With GGA-PBEsol, we obtain for a neutral vacancy on the oxygen sublattice (site 3 of 5) in Zr2O (space group No. 149) (36-atom cell, Zr-rich) a formation energy of -0.74 eV. Calculations on a neutral vacancy on the nitrogen sublattice in Ga2Al2NP3 (space group No. 160) (32-atom cell, from the pure elements) with GGA-PBEsol yield a formation energy of 2.33 eV. With rVV10, we obtain for a neutral vacancy on the selenium sublattice (site 1 of 2) in PtSeTe (space group No. 12) (36-atom cell, from the pure elements) a formation energy of 1.64 eV. Calculations on a neutral V-on-Sb antisite (next to 10 Ti) in Ti10VSb5 (space group C2) (32-atom cell, from the pure elements) with optB88-vdW (remark: doubtful: it includes the strain energy of another functional's geometry) yield a formation energy of 1.86 eV.